Computed values

Q: What does r2SCAN give for GdRhH6 (R-3m)?
A: The elastic Debye temperature is 442.2 K.

Q: What does PBEsol give for ScZnInO4 (Imma)?
A: The elastic Debye temperature is 492.3 K.

Q: What does HISS give for RuAu (P4/nmm)?
A: The elastic Debye temperature is 305.6 K.

Q: What does PBEsol give for silica (Ama2)?
A: The elastic Debye temperature is 492.9 K.
Experiment gives SiO2 (low quartz, P3121) a Debye temperature of 574 K (from elastic constants, from averaged shear and compressional velocities).

Task: estimate the LDA result for ScCd2 (P6/mmm).
Answer: elastic Debye temperature 288.1 K

Task: estimate the PBEsol result for MgZn4S3Se2 (R3m).
Answer: elastic Debye temperature 304.7 K

Task: estimate the PBE0 result for BaSrZnP2 (Cmc21).
Answer: elastic Debye temperature 279.9 K

Q: What does PBEsol give for CaIn3 (Pm-3m)?
A: The elastic Debye temperature is 223.8 K.